Computed values

Calculations on NaAB (NaBNH5) [Pbca] with r2SCAN+rVV10 yield a nearest-neighbour N–H distance of 1.02 Å, a nearest-neighbour B–H distance of 1.24 Å and a nearest-neighbour Na–H distance of 2.29 Å.
Calculations on Ra2Te3 [P-1] with r2SCAN+rVV10 shifted to the HSE06 gap yield a n(589 nm) at 53° from the a axis of 2.48, a 589 nm refractive index for polarization 29° off the c-axis of 2.51 and an index of refraction at 589 nm along a principal axis tilted 52° from b of 6.48.